r2SCAN+U gives Cs₅Ni₂Fe₃O₁₀ (space group C2) a formation enthalpy of -1.53 eV atom⁻¹.
r2SCAN predicts that Sc2Ir5SnB2 (space group P4/mbm) has a formation enthalpy of -0.81 eV atom⁻¹.
r2SCAN+rVV10 predicts that SnNbF6 (space group I4/mmm) has a formation enthalpy of -2.90 eV atom⁻¹.
r2SCAN+rVV10 gives CuCoIn₂Se₅ (space group P1) a formation enthalpy of -0.49 eV atom⁻¹.
r2SCAN gives InZr₂TiN₅ (space group Cm) a formation enthalpy of -1.31 eV atom⁻¹.
r2SCAN predicts that Ta₂CN (space group P6₃/mmc) has a formation enthalpy of -0.91 eV atom⁻¹.
r2SCAN predicts that Sc₂Te₃ (space group Fddd) has a formation enthalpy of -1.44 eV atom⁻¹.
r2SCAN+rVV10 predicts that TaPd2Se4 (space group P21/m) has a formation enthalpy of -0.52 eV atom⁻¹.
r2SCAN predicts that CaMgMnN₂ (space group P-3m1) has a formation enthalpy of -0.85 eV atom⁻¹.
r2SCAN gives Sc2AlN3 (space group Imm2) a formation enthalpy of -1.95 eV atom⁻¹.
r2SCAN predicts that Ti₃MnC (space group P4/nmm) has a formation enthalpy of -0.34 eV atom⁻¹.
r2SCAN gives SrScZrN₃ (space group P4/nmm) a formation enthalpy of -1.51 eV atom⁻¹.
r2SCAN gives Zr3Mo2Co2Si2 (space group P21/m) a formation enthalpy of -0.43 eV atom⁻¹.
r2SCAN+rVV10 predicts that MgSc₂S₄ (space group C2/m) (treated as non-magnetic) has a formation enthalpy of -2.06 eV atom⁻¹.
r2SCAN+rVV10 gives CoGeMo₂Se₆ (space group Pm) a formation enthalpy of -0.53 eV atom⁻¹.
r2SCAN+rVV10 gives Bi₂CrS₄ (space group C2/m) a formation enthalpy of -0.55 eV atom⁻¹.